First-principles data

When Zn2Co3O8 (space group P63mc) is calculated with r2SCAN+U, the average Zn Bader charge is 1.41 e, the average Co Bader charge is 1.67 e and the average O Bader charge is -0.98 e.
We ran r2SCAN+rVV10 on Sr₂NiCuSb₂ (space group P6̄m2) and found that its average Sr Bader charge is 1.41 e, its average Ni Bader charge is -0.48 e, its average Cu Bader charge is -0.30 e and its average Sb Bader charge is -1.02 e.
When RbAtBr₄ (space group C2/c) is calculated with r2SCAN+rVV10, the average Rb Bader charge is 0.87 e, the average At Bader charge is 1.03 e and the average Br Bader charge is -0.48 e.
We ran r2SCAN+U on Rb₂NiPdCl₆ (space group Fm3̄m) and found that its average Rb Bader charge is 0.88 e, its average Ni Bader charge is 1.15 e, its average Pd Bader charge is 0.89 e and its average Cl Bader charge is -0.63 e.
We ran DFT (r2SCAN) on Ni₃Cu (space group R3̄m) and found that its average Ni Bader charge is -0.02 e and its average Cu Bader charge is 0.05 e.
When Ta₂NiGe (space group P1̄) is calculated with DFT (r2SCAN), the average Ta Bader charge is 0.95 e, the average Ni Bader charge is -0.97 e and the average Ge Bader charge is -0.93 e.
We ran r2SCAN+rVV10 on Ni2(m-dobdc) (C₈H₂Ni₂O₆) and found that its average Ni Bader charge is 1.35 e, its average H Bader charge is 0.10 e, its average C Bader charge is 0.57 e and its average O Bader charge is -1.24 e.
We ran DFT (r2SCAN) on palladium antimonide (space group P2₁/m) and found that its average Pd Bader charge is -0.41 e and its average Sb Bader charge is 0.41 e.
We ran DFT (r2SCAN) on Sc₂Pt₄GaSi (space group Amm2) and found that its average Sc Bader charge is 1.71 e, its average Pt Bader charge is -1.19 e, its average Ga Bader charge is 0.47 e and its average Si Bader charge is 0.87 e.
We ran r2SCAN+rVV10 on C₁₆H₃₈Cl₂CuN₆O₈ (space group P1̄) and found that its average N Bader charge is -1.11 e, its average H Bader charge is 0.07 e, its average Cu Bader charge is 1.04 e, its average C Bader charge is 0.29 e, its average O Bader charge is -1.06 e and its average Cl Bader charge is 3.32 e.
We ran DFT (r2SCAN) on Ta₄Nb₄W (space group I4/mmm) and found that its average Ta Bader charge is 0.14 e, its average Nb Bader charge is 0.09 e and its average W Bader charge is -0.91 e.
We ran DFT (r2SCAN) on Y₂MgGa₂ (space group P4/mbm) and found that its average Y Bader charge is 1.52 e, its average Mg Bader charge is 0.98 e and its average Ga Bader charge is -2.01 e.
When ordered K₀.₅Li₀.₅NpTe₂ (space group Cmcm) is calculated with r2SCAN+rVV10, the average K Bader charge is 0.82 e, the average Li Bader charge is 0.87 e, the average Np Bader charge is 1.67 e and the average Te Bader charge is -1.25 e.
We ran DFT (r2SCAN) on Ta3O7F (space group Cmmm) and found that its average Ta Bader charge is 3.11 e, its average O Bader charge is -1.22 e and its average F Bader charge is -0.76 e.
We ran DFT (r2SCAN) on Mg₂ZrRh₃ (space group P4/mmm) and found that its average Mg Bader charge is 1.58 e, its average Zr Bader charge is 1.64 e and its average Rh Bader charge is -1.60 e.
We ran r2SCAN+U+rVV10 on Cu₃O₂(AsF₆) (space group C2/m) and found that its average Cu Bader charge is 1.08 e, its average As Bader charge is 3.23 e, its average O Bader charge is -1.12 e and its average F Bader charge is -0.71 e.
We ran DFT (r2SCAN) on Li2In(HPO4)(PO4) (space group P21) and found that its average Li Bader charge is 0.91 e, its average In Bader charge is 2.13 e, its average H Bader charge is 0.69 e, its average P Bader charge is 3.89 e and its average O Bader charge is -1.55 e.
When Sc2V4Si5 (space group Ibam) is calculated with DFT (r2SCAN), the average Sc Bader charge is 1.47 e, the average V Bader charge is 0.78 e and the average Si Bader charge is -1.21 e.
We ran DFT (r2SCAN) on La3Ir3Ga (space group Cmcm) and found that its average La Bader charge is 1.39 e, its average Ir Bader charge is -1.46 e and its average Ga Bader charge is 0.21 e.
When Cu₆Zn₃Si (space group P2₁/m) is calculated with DFT (r2SCAN), the average Cu Bader charge is -0.10 e, the average Zn Bader charge is 0.20 e and the average Si Bader charge is 0.00 e.
When KNaNpBr₆ (space group P3̄1c) is calculated with r2SCAN+U, the average K Bader charge is 0.87 e, the average Na Bader charge is 0.88 e, the average Np Bader charge is 2.20 e and the average Br Bader charge is -0.66 e.
We ran r2SCAN+rVV10 on C8H16N2O12Se2V2 (space group P-1) and found that its average N Bader charge is -1.09 e, its average H Bader charge is 0.15 e, its average V Bader charge is 2.12 e, its average C Bader charge is 0.62 e, its average O Bader charge is -1.13 e and its average Se Bader charge is 2.08 e.
When FeNbTe₃ (space group P2₁/m) is calculated with r2SCAN+rVV10, the average Fe Bader charge is 0.38 e, the average Nb Bader charge is 1.24 e and the average Te Bader charge is -0.54 e.
We ran DFT (r2SCAN) on SrGaSn (space group P3m1) and found that its average Sr Bader charge is 1.37 e, its average Ga Bader charge is -0.57 e and its average Sn Bader charge is -0.80 e.